Fr2O7P2Sr [C2/c] was studied in DFT-r2SCAN, where its energy of formation equals -2.68 eV per atom.

In experiments on Mn3Si (cubic, Fm-3m), the formation enthalpy is -110.5 kJ/mol (298 K). Mn3Si [Pmm2] was studied in DFT-r2SCAN, where its energy of formation equals -0.16 eV per atom.